Simulation summary

HSE06 gives a Si dangling bond (backed by two Si and one O) with added F near the interface of HfO2/SiO2 on Si(001) (0.5 Å from the bottom SiO2/Si(001) interface (interface 4), on the Si side) (remark: one site in one model; the site was built around H, so may be tight; a lower structure may be missing; not checked against measurements) an energy change on passivation, with atoms exchanged with F2 molecules and the Fermi level at the centre of the silicon band gap (negative if energy is released) of -5.45 eV and a ΔE_rxn for passivation (HF in, 1/2 H2 out, EF at Si midgap, neg. = exothermic) of -2.54 eV. HSE06 predicts that O vacancy decorated with 2 F atoms near the amorphous Al2O3/amorphous In3GaZn2O8 interface (depth in a-In3GaZn2O8 = 0.6 Å, relative to interface 2) (remark: one site in one model; a lower structure may be missing; not checked against measurements) has a passivation reaction energy referenced to F2 molecules, with the Fermi level at mid-gap of amorphous In3GaZn2O8 (negative = exothermic) of -5.79 eV and an energy of the passivation reaction with 2 HF that releases H2 (negative = exothermic), EF at midgap of amorphous In3GaZn2O8 of 0.02 eV. r²SCAN predicts that V_O + F near the interface of a-HfO2 on a-In2O3 (depth in a-In2O3 = 1.3 Å, relative to interface 1) (remark: one site in one model; a nearby site is lower; a lower state of another sort isn't counted; a lower structure may be missing; not checked against measurements) has a passivation reaction energy referenced to F2 molecules, with the Fermi level at mid-gap of amorphous In2O3 (negative = exothermic) of -3.12 eV and a defect passivation energy using HF precursor, 1/2 H2 released, mid-gap Fermi level of amorphous In2O3 (negative = energy released) of -0.30 eV. HSE06 predicts that O vacancy decorated with 2 F atoms near the amorphous Al2O3/amorphous InGaZnO4 interface (depth in a-InGaZnO4 = 6.6 Å, relative to interface 2) (remark: one site in one model; a lower structure may be missing; not checked against measurements) has a passivation reaction energy referenced to F2 molecules, with the Fermi level at mid-gap of amorphous InGaZnO4 (negative = exothermic) of -4.91 eV and an energy of the passivation reaction with 2 HF that releases H2 (negative = exothermic), EF at midgap of amorphous InGaZnO4 of 0.90 eV. HISS gives an O vacancy near the HfO2-on-Si(001) interface after F addition to the defect (0.3 Å into the amorphous HfO2 from interface 1, the upper (001) face of Si against HfO2) (remark: one site in one model; the defect moves or rebonds away from this site; a nearby site is lower; not checked against measurements) an energy change on passivation, with atoms exchanged with F2 molecules and the Fermi level at the centre of the silicon band gap (negative if energy is released) of -4.64 eV and a ΔE_rxn for passivation (HF in, 1/2 H2 out, EF at Si midgap, neg. = exothermic) of -1.60 eV. r²SCAN gives an As dangling bond (backed by one Al, one Ga and one In) with added F near the interface of Al2O3 on As-terminated In0.5Ga0.5As(001) (0.8 Å into the In0.5Ga0.5As from interface 2, the lower As-terminated (001) face of In0.5Ga0.5As against Al2O3) (remark: one site in one model; the defect moves or rebonds away from this site; the site was built around H, so may be tight; a lower structure may be missing; the passivant doesn't stay bonded at the defect; not checked against measurements) an energy of reaction for passivation, with the atomic chemical potential fixed by F2 molecules and EF at the centre of the In0.5Ga0.5As band gap (negative if energy is released) of -3.76 eV and a passivation reaction energy (negative if exothermic) from HF, releasing 1/2 H2 (Fermi level at mid-gap of In0.5Ga0.5As) of -0.95 eV. r²SCAN gives an O vacancy with added F near the interface of SiO2 on the polar faces of 4H-SiC (in a-SiO2 0.9 Å from interface 1, the Si-face 4H-SiC(0001)/a-SiO2 interface) (remark: one site in one model; not checked against measurements) a passivation energy (negative if exothermic) relative to molecular F2, for EF at the 4H-SiC mid-gap of -4.31 eV and a passivation reaction energy (negative if exothermic) from HF, releasing 1/2 H2 (Fermi level at mid-gap of 4H-SiC) of -1.50 eV. HISS gives an O vacancy with added F near the interface of amorphous Al2O3 on amorphous InGaZn4O7 (0.1 Å into the amorphous Al2O3 from interface 1) (remark: one site in one model; a nearby site is lower; a lower state of another sort isn't counted; a lower structure may be missing; not checked against measurements) a passivation reaction energy referenced to F2 molecules, with the Fermi level at mid-gap of amorphous InGaZn4O7 (negative = exothermic) of -4.09 eV and a defect passivation energy using HF precursor, 1/2 H2 released, mid-gap Fermi level of amorphous InGaZn4O7 (negative = energy released) of -1.05 eV. r²SCAN predicts that a Si dangling bond (backed by two Si and one Ge) with added F near the interface of HfO2/SiO2 on Si0.5Ge0.5(001) strained to Si (0.6 Å below interface 1 on the Si0.5Ge0.5 side, top SiO2/Si0.5Ge0.5(001) interface) (remark: one site in one model; the site was built around H, so may be tight; a lower structure may be missing; not checked against measurements) has an energy of reaction for passivation, with the atomic chemical potential fixed by F2 molecules and EF at the centre of the Si0.5Ge0.5 band gap (negative if energy is released) of -4.82 eV and a passivation reaction energy (negative if exothermic) from HF, releasing 1/2 H2 (Fermi level at mid-gap of Si0.5Ge0.5) of -2.00 eV. HSE06 predicts that a Ga dangling bond (backed by three N) with added F near the interface of SiO2 on the polar faces of GaN (0.6 Å deep in GaN, interface 1, Ga-face (0001) GaN/SiO2) (remark: one site in one model; the site was built around H, so may be tight; a lower structure may be missing; not checked against measurements) has an energy of reaction for passivation, with the atomic chemical potential fixed by F2 molecules and EF at the centre of the GaN band gap (negative if energy is released) of -3.19 eV and a passivation reaction energy (negative if exothermic) from HF, releasing 1/2 H2 (Fermi level at mid-gap of GaN) of -0.28 eV. HISS predicts that an O vacancy with added F near the interface of amorphous SiO2 on amorphous InGaZnO4 (model 2) (5.7 Å into the amorphous SiO2 from interface 1) (remark: one site in one model; not checked against measurements) has a passivation reaction energy referenced to F2 molecules, with the Fermi level at mid-gap of amorphous InGaZnO4 (negative = exothermic) of -4.96 eV and a defect passivation energy using HF precursor, 1/2 H2 released, mid-gap Fermi level of amorphous InGaZnO4 (negative = energy released) of -1.92 eV. HISS gives V_O + F near the interface of a-HfO2 on a-InGaZn4O7 (depth in a-InGaZn4O7 = 6.7 Å, relative to interface 1) (remark: one site in one model; a lower structure may be missing; not checked against measurements) a passivation reaction energy referenced to F2 molecules, with the Fermi level at mid-gap of amorphous InGaZn4O7 (negative = exothermic) of -2.53 eV and a defect passivation energy using HF precursor, 1/2 H2 released, mid-gap Fermi level of amorphous InGaZn4O7 (negative = energy released) of 0.51 eV. HSE06 predicts that O vacancy decorated with 2 F atoms near the amorphous HfO2/amorphous InGa3Zn2O8 interface (depth in a-InGa3Zn2O8 = 6.3 Å, relative to interface 1) (remark: one site in one model; a nearby site is lower; a lower state of another sort isn't counted; a lower structure may be missing; not checked against measurements) has a passivation reaction energy referenced to F2 molecules, with the Fermi level at mid-gap of amorphous InGa3Zn2O8 (negative = exothermic) of -5.74 eV and an energy of the passivation reaction with 2 HF that releases H2 (negative = exothermic), EF at midgap of amorphous InGa3Zn2O8 of 0.07 eV. r²SCAN predicts that an O vacancy with added F near the interface of amorphous Al2O3 on β-Ga2O3(-201) (1.1 Å into the β-Ga2O3 from interface 1) (remark: one site in one model; not checked against measurements) has a passivation reaction energy (negative if exothermic) exchanging atoms with F2 molecules (Fermi level at mid-gap of β-Ga2O3) of -5.10 eV and a passivation reaction energy (negative if exothermic) from HF, releasing 1/2 H2 (Fermi level at mid-gap of β-Ga2O3) of -2.28 eV. HISS predicts that a Si dangling bond (backed by two N and one O) with added F near the interface of Si4O5N2 on Si(001) (depth in a-Si4O5N2 = 1.9 Å, relative to interface 1) (remark: one site in one model; the site was built around H, so may be tight; a lower structure may be missing; not checked against measurements) has an energy change on passivation, with atoms exchanged with F2 molecules and the Fermi level at the centre of the silicon band gap (negative if energy is released) of -5.61 eV and a ΔE_rxn for passivation (HF in, 1/2 H2 out, EF at Si midgap, neg. = exothermic) of -2.57 eV. r²SCAN predicts that a Ge dangling bond (backed by two Si and one Ge) with added F near the interface of SiO2 on relaxed Si0.25Ge0.75(001) (z = 0.9 Å into Si0.25Ge0.75, with z = 0 at interface 1) (remark: one site in one model; the site was built around H, so may be tight; a lower structure may be missing; not checked against measurements) has an energy of reaction for passivation, with the atomic chemical potential fixed by F2 molecules and EF at the centre of the Si0.25Ge0.75 band gap (negative if energy is released) of -3.95 eV and a passivation reaction energy (negative if exothermic) from HF, releasing 1/2 H2 (Fermi level at mid-gap of Si0.25Ge0.75) of -1.13 eV. HSE06 gives a Si dangling bond (backed by two O and one Ge) with added F near the interface of SiO2 on Ge(001) (depth in a-SiO2 = 1.1 Å, relative to interface 2) (remark: one site in one model; the site was built around H, so may be tight; a lower structure may be missing; not checked against measurements) an energy change on passivation, with atoms exchanged with F2 molecules and the Fermi level at the centre of the germanium band gap (negative if energy is released) of -4.76 eV and a ΔE_rxn for passivation (HF in, 1/2 H2 out, EF at Ge midgap, neg. = exothermic) of -1.86 eV. r²SCAN gives a trivalent germanium defect (bonded to two Ge and one O) capped with F near the (001) Ge/Al2O3 interface (0.2 Å from the bottom Al2O3/Ge(001) interface (interface 2), on the Ge side) (remark: one site in one model; the site was built around H, so may be tight; a lower structure may be missing; not checked against measurements) an energy change on passivation, with atoms exchanged with F2 molecules and the Fermi level at the centre of the germanium band gap (negative if energy is released) of -3.27 eV and a ΔE_rxn for passivation (HF in, 1/2 H2 out, EF at Ge midgap, neg. = exothermic) of -0.46 eV. HISS gives a Si dangling bond (backed by two Si and one Ge) with added F near the interface of HfO2/SiO2 on Si0.75Ge0.25(001) strained to Si (0.5 Å into the Si0.75Ge0.25 from interface 1, the upper (001) face of Si0.75Ge0.25 against SiO2) (remark: one site in one model; the site was built around H, so may be tight; a lower structure may be missing; not checked against measurements) an energy of reaction for passivation, with the atomic chemical potential fixed by F2 molecules and EF at the centre of the Si0.75Ge0.25 band gap (negative if energy is released) of -5.15 eV and a passivation reaction energy (negative if exothermic) from HF, releasing 1/2 H2 (Fermi level at mid-gap of Si0.75Ge0.25) of -2.11 eV. r²SCAN gives a Si dangling bond (backed by three O) with added F near the interface of SiO2 on Si(110) (4.3 Å into the amorphous SiO2 from interface 2) (remark: one site in one model; the site was built around H, so may be tight; a lower structure may be missing; not checked against measurements) an energy change on passivation, with atoms exchanged with F2 molecules and the Fermi level at the centre of the silicon band gap (negative if energy is released) of -6.02 eV and a ΔE_rxn for passivation (HF in, 1/2 H2 out, EF at Si midgap, neg. = exothermic) of -3.21 eV. HISS gives O vacancy decorated with 2 F atoms near the amorphous Al2O3/amorphous SiO2 interface (depth in a-Al2O3 = 0.6 Å, relative to interface 1) (remark: one site in one model; a lower structure may be missing; not checked against measurements) a passivation reaction energy referenced to F2 molecules, with the Fermi level at mid-gap of amorphous Al2O3 (negative = exothermic) of -9.15 eV and an energy of the passivation reaction with 2 HF that releases H2 (negative = exothermic), EF at midgap of amorphous Al2O3 of -3.07 eV. HSE06 predicts that V_O + F near the interface of a-HfO2 on a-InGaZnO4 (depth in a-HfO2 = 5.7 Å, relative to interface 1) (remark: one site in one model; a lower structure may be missing; not checked against measurements) has a passivation reaction energy referenced to F2 molecules, with the Fermi level at mid-gap of amorphous InGaZnO4 (negative = exothermic) of -2.60 eV and a defect passivation energy using HF precursor, 1/2 H2 released, mid-gap Fermi level of amorphous InGaZnO4 (negative = energy released) of 0.30 eV. r²SCAN gives a vacant O site with fluorine introduced, located close to where amorphous Al2O3 meets the (001) face of bixbyite In2O3 (depth in a-Al2O3 = 0.1 Å, relative to interface 1) (remark: one site in one model; a nearby site is lower; a lower state of another sort isn't counted; a lower structure may be missing; not checked against measurements) a ΔE_pass (vs. molecular F2, EF at bixbyite In2O3 midgap, negative if exothermic) of -3.66 eV and a passivation reaction energy (negative if exothermic) from HF, releasing 1/2 H2 (Fermi level at mid-gap of bixbyite In2O3) of -0.84 eV. r²SCAN gives a trivalent silicon center (three Si-Si back bonds) plus added fluorine near the (001) Si/Al2O3 boundary (0.9 Å beneath the top (001) surface of Si in contact with Al2O3, interface 1) (remark: one site in one model; the site was built around H, so may be tight; a lower structure may be missing; the passivant also bonds to other atoms; not checked against measurements) an energy change on passivation, with atoms exchanged with F2 molecules and the Fermi level at the centre of the silicon band gap (negative if energy is released) of -4.55 eV and a ΔE_rxn for passivation (HF in, 1/2 H2 out, EF at Si midgap, neg. = exothermic) of -1.73 eV.